First-principles data

Crystal  System  Method  Remark  Lowest removal energy found among the sites, with any ligands supplied by the surface [eV]
bixbyite-type Y2O3(111) with 9.3 HBr per nm² adsorbed on the clean surface  removal of one surface atom as YBr3(g), cell area 1.94 nm²  r2SCAN+rVV10  not checked against measurements; a rebuilt layer, which a real surface needn't reach; an upper bound  2.72
originally pristine β-phase Si3N4(10-10) surface that has adsorbed 6.8 HBr per square nanometer  removal of one surface atom as NH3(g), cell area 1.32 nm²  rev-vdW-DF2//r2SCAN+rVV10  not checked against measurements; a rebuilt layer, which a real surface needn't reach; an upper bound  5.25
fluorinated MgO(111) with a bridging-F density of 13.1 nm⁻² and a HF coverage of 6.6 nm⁻²  removal of one surface atom as H2O(g), cell area 0.92 nm²  r2SCAN+rVV10  not checked against measurements; a rebuilt layer, which a real surface needn't reach; an upper bound  1.27
gold (111) surface, bare before adsorption, with 20.6 × 10¹⁴ Cl atoms/cm² adsorbed  removal of one surface atom as AuCl(g), cell area 0.87 nm²  r2SCAN+rVV10  not checked against measurements; a lower structure may exist; a rebuilt layer, which a real surface needn't reach; an upper bound  3.55
initially bare Ta(110), after adsorbing 6.5 Cl per nm²  removal of one surface atom as TaCl5(g), 0.92 nm² cell  r2SCAN+rVV10  not checked against measurements; an upper bound  10.80
GaN(10-10) from a bare start, with 3.0 N per nm² substituted, each by 3 Br  removal of one surface atom as GaBr3(g), cell area 0.99 nm²  RPBE//r2SCAN+rVV10  not checked against measurements; a rebuilt layer, which a real surface needn't reach; an upper bound  0.87
initially bare 4H-SiC(11-20), after adsorbing 11.2 HF per nm²  removal of one surface atom as SiF3(g), 1.07 nm² cell  RPBE//r2SCAN+rVV10  not checked against measurements; a rebuilt layer, which a real surface needn't reach; an upper bound  3.57
rearranged bare monoclinic ZrO2(001) after replacement of 2.8 O/nm² with 2 Br each  removal of one surface atom as ZrBr4(g), cell area 1.07 nm²  r2SCAN+rVV10  not checked against measurements; a rebuilt layer, which a real surface needn't reach; an upper bound  4.30
TiO2-terminated (001) surface of tetragonal SrTiO3, bare before adsorbing 7.4 HF per nm²  removal of one surface atom as TiF4(g), cell area 1.21 nm²  HSE06//r2SCAN+rVV10  not checked against measurements; a rebuilt layer, which a real surface needn't reach; an upper bound  4.71
initially bare InP(110), after adsorbing 8.2 HBr per nm²  removal of one surface atom as PBr3(g), 1.47 nm² cell  HSE06//r2SCAN+rVV10  not checked against measurements; a rebuilt layer, which a real surface needn't reach; an upper bound  4.59
initially bare Ir(100), after adsorbing 20.4 O per nm²  removal of one surface atom as Ir(g), 1.18 nm² cell  r2SCAN+rVV10  not checked against measurements; a rebuilt layer, which a real surface needn't reach; an upper bound; r2SCAN+rVV10's magnetism here may be an artefact; this coverage is unstable against its neighbours, or a lower structure was missed  7.80
rearranged form of fluorinated α-Al2O3(1-102), with terminal F and bridging F, after adsorbing 1.6 HF per nm²  removal of one surface atom as H2O(g), cell area 1.22 nm²  rev-vdW-DF2//r2SCAN+rVV10  not checked against measurements; a rebuilt layer, which a real surface needn't reach; an upper bound  3.26
Ge(100)-(2×1):H,OH (one OH and one H per dimer, every OH on the same side of the row) after substituting F for 1.6 OH per nm²  removal of one surface atom as GeF(g), cell area 1.28 nm²  r2SCAN+rVV10  not checked against measurements; an upper bound  4.93
initially bare In0.5Ga0.5As(110), after adsorbing 2.7 Cl per nm²  removal of one surface atom as AsCl3(g), 1.46 nm² cell  HSE06//r2SCAN+rVV10  not checked against measurements; a rebuilt layer, which a real surface needn't reach; an upper bound; the alloy is an ordered stand-in  3.71
reconstructed clean C54-TiSi2(001) after adsorption of 23.0 O per nm²  removal of one surface atom as TiO2(g), cell area 1.57 nm²  RPBE//r2SCAN+rVV10  not checked against measurements; a rebuilt layer, which a real surface needn't reach; an upper bound  7.58
bare HfN(100) following fluorine adsorption, 9.8 × 10¹⁴ cm⁻² F added  removal of one surface atom as NF3(g), cell area 0.81 nm²  rev-vdW-DF2//r2SCAN+rVV10  not checked against measurements; a rebuilt layer, which a real surface needn't reach; an upper bound; r2SCAN+rVV10's magnetism here may be an artefact  16.64